- H-terminated Si(111) with one H per top-layer Si atom, etch step (*Si)SiH3 + HF(g) → *SiH + SiH3F(g) (HF breaking the last Si-Si back bond), 1.15 nm² slab cell: transition-state theory on ωB97M-V//r2SCAN+rVV10 (remark: r2SCAN+rVV10 missed its lab check on barriers) log10 of the rate of crossing the barrier in s⁻¹ (from the gas at 1 Torr, per free site, 25 °C) -21.6, log10 of the rate of crossing the barrier in s⁻¹ (from the gas at 1 Torr, per free site, 250 °C) -11.2, log10 of the rate of crossing the barrier in s⁻¹ (from the gas at 1 Torr, per free site, 600 °C) -5.6, log10 of the rate constant of crossing the barrier in s⁻¹ (from the adsorbed state, 25 °C) -14.4